Task: estimate the r2SCAN+rVV10 shifted to the HSE06 gap result for C11H5N3O4 (P-1).
Answer: refractive index for 589 nm light polarised at an angle of 33° to the b-axis 1.56, refractive index at 589 nm in a direction 28° from the a axis 2.27 and refractive index at 42° from [001] at a wavelength of 589 nm 2.73

Q: What does r²SCAN give for AuPd5Ti6 (Cmmm, No. 65)?
A: The Ti–Pd nearest-neighbor distance is 2.77 Å and the Ti–Au nearest-neighbor distance is 2.82 Å.

Q: What does r²SCAN give for In13Pd6Yb2 (C2/m, No. 12)?
A: The DOS at E_F is 0.34 per eV per atom.

Task: estimate the r²SCAN result for MoAl5 (P321).
Answer: average imaginary part of the interband relative permittivity (800–2500 nm) 23

Task: estimate the r²SCAN result for Pt3RhTa4 (C2/m, No. 12).
Answer: bulk resistivity times mean free path along the axis where the product is largest 10.7 ×10⁻¹⁶ Ω m²

Q: What does r2SCAN+U give for CeMn3Cr4O12 (Im-3)?
A: The saturation magnetisation μ_0M_s is 1.32 T.

Task: estimate the r²SCAN result for Al4IrSr (Cmcm, No. 63).
Answer: ε_2^inter(0.5 eV) 72, ε_2^inter(0.75 eV) 60, ε_2^inter(1 eV) 44, ε_2^inter(1.25 eV) 34, ε_2^inter(1.5 eV) 24 and ε_2^inter(2 eV) 14

Q: What does r²SCAN give for VHf6As2 (P-62m, No. 189)?
A: The ε_2^inter(3 eV) is 13 and the ε_2^inter(5 eV) is 10.